Calculations on ScInN2 in R-3m with GGA-PBE yield a calculated electronic band gap of 1.9 eV.
With PET-OMAD-S (machine-learned potential), we obtain for triclinic Al₄PtCuCo₂ in P1, No. 1 (-0.8% uniaxial strain along [001]) a cell volume per atom of 13 Å3/atom.
Calculations on calcite-type GaBO3 in R-3c with optB88-vdW (remark: doubtful: it includes the strain energy of another functional's geometry) yield a ΔE_f of -2.4 eV per atom.
Calculations on orthorhombic BiInNi₂ in Pmn2₁, No. 31 (+4.5% biaxial strain in the (010) plane) with GGA-PBE yield a density of electronic states g(E) within roughly 0.2 eV on either side of the Fermi level of 0.610 states/eV per atom, a strain energy of 17.68 meV atom⁻¹ and an average in-plane stress (σ_xx + σ_yy)/2 (tensile > 0) of 3.565 GPa.